First-principles data

clean Ru(0001) compared with amorphous Ta₂O₅ with an OH density of 4.7 nm⁻², initial uptake of tricarbonyl(trimethylenemethane)ruthenium after the inhibitor aniline (100 Pa; a full layer wherever it stays), partial pressure of the precursor: 10 Pa / transition-state theory on optB88-vdW//r2SCAN+rVV10 (no better than guessing on published processes) (remark: r2SCAN+rVV10 missed its lab check on sticking probabilities; first steps on ideal surfaces, not a film's selectivity; one patch of a glass that a learned potential made; the slab has a lower form; this approach missed its lab check on selectivity; uptake on Ru(0001) may be too high; uptake on Ta2O5 may be too low) / log10 of the uptake rate ratio of Ru(0001) to Ta₂O₅ at 250 °C: 22.1 / log10 of the uptake rate ratio of Ru(0001) to Ta₂O₅ at 350 °C: 19.3